Calculated properties

Calculations on a (100)-oriented tetragonal SrRh$_{2}$SiAs surface (space group I4mm) (8.2 Å film) with MS-B86bl yield a calculated energy gap of 0.00 eV.
With DFT (PBEsol), we obtain for the (110) face of AlNaFr₂Cl₆ (space group Fm3̄m) (14.6 Å thick) a calculated energy gap of 3.69 eV.
With HSE06 hybrid DFT, we obtain for a (110) slab of TiRh$_{2}$Al$_{3}$ (about 8 Å thick (on the ordered crystal's own axes), with Cu for the outermost Al) a calculated energy gap of 0.00 eV.
Calculations on trigonal TaSeTe (space group P3m1) with HSE06+D3(BJ) yield a calculated energy gap of 0.00 eV.
With PBE0, we obtain for trigonal Al$_{6}$AsN$_{5}$ (space group P31m) a calculated energy gap of 4.67 eV.
Calculations on a (010)-oriented orthorhombic ordered Rb$_{0.5}$K$_{0.5}$Au surface (space group Amm2) (4.7 Å film) with HSEsol yield a calculated energy gap of 0.43 eV.
Calculations on a (001)-oriented orthorhombic Zr$_{2}$MoSi$_{6}$ surface (space group C222) (13.4 Å film) with HISS+SOC yield a calculated energy gap of 0.00 eV.
Calculations on a (010)-oriented monoclinic ordered Sc$_{0.4}$In$_{0.2}$Ga$_{0.4}$N surface (space group C2/m) (9.0 Å film) with HSE06 hybrid DFT yield a calculated energy gap of 2.53 eV.
Calculations on cubic LiNbOsSn (space group F$\bar{4}$3m) with HISS yield a calculated energy gap of 1.21 eV.
With PBEsol+D3(BJ), we obtain for RbKMg2Bi2 (space group P4mm) a calculated energy gap of 0.39 eV.
With PBEsol+D3, we obtain for rock salt SrSe (space group Fm$\bar{3}$m) a calculated energy gap of 2.31 eV. In experiments on SrSe (Fm-3m), the band gap is 3.81 eV (NaCl type, single crystal, 2 K, indirect, X conduction band to Gamma valence band).
Calculations on a (001)-oriented monoclinic RhPt$_{8}$Pd$_{2}$ surface (space group C2/m) (11.9 Å film) with HSE06 hybrid DFT yield a calculated energy gap of 0.00 eV.
Calculations on a (11$\bar{2}$0)-oriented rhombohedral CoCuAl$_{3}$ surface (space group R3m) (4.1 Å film) with DFT (PBEsol) yield a calculated energy gap of 0.00 eV.
Calculations on a (100)-oriented tetragonal Ca$_{4}$LaSe$_{5}$ surface (space group I4/mmm) (8.3 Å film) with HISS yield a calculated energy gap of 0.00 eV.
With HSE06 hybrid DFT, we obtain for a (100) slab of BaPtGa$_{3}$ (about 11 Å thick) a calculated energy gap of 0.00 eV.
Calculations on the (100) surface of Hf2Ni2Sn (space group P42/mnm) (10.5 Å film) with HSE06 hybrid DFT yield a calculated energy gap of 0.00 eV.
Calculations on VNi2Al (space group P4/mmm) with HSE06 hybrid DFT yield a calculated energy gap of 0.00 eV. Experiment gives VNi2Al (Heusler, Fm-3m) a band gap of 0 eV (a metal, no gap).
Calculations on a (11$\bar{2}$0) slab of Ru$_{2}$Co$_{2}$NiAl$_{5}$ (about 8 Å thick (on the ordered crystal's own axes)) with HISS yield a calculated energy gap of 0.00 eV.
With AM05, we obtain for a (010)-oriented monoclinic ordered Sc$_{0.25}$In$_{0.5}$Ga$_{0.25}$N surface (space group C2/m) (4.8 Å film) a calculated energy gap of 0.00 eV.
Calculations on a (010)-oriented orthorhombic ordered BaSe$_{0.5}$Te$_{0.5}$ surface (space group Pmmn) (10.2 Å film) with DFT (PBEsol) yield a calculated energy gap of 1.56 eV.
Calculations on a nanosheet of monoclinic SnBiSbTe$_{4}$ (space group P2/m) (2 layers) with r2SCAN+rVV10 yield a calculated energy gap of 0.67 eV.
With r2SCAN meta-GGA, we obtain for the (110) surface of MgMnAu2 (space group P4/mmm) (9.1 Å film) a calculated energy gap of 0.00 eV.
With r2SCANh, we obtain for triclinic ordered Ba$_{4}$Si$_{0.5}$Ge$_{0.5}$Br$_{4}$ (space group P$\bar{1}$) a calculated energy gap of 1.06 eV.
With PBEsol+D3(BJ), we obtain for the (100) surface of Zn2AlNO2 (space group Cmc21) (4.7 Å film) a calculated energy gap of 2.05 eV.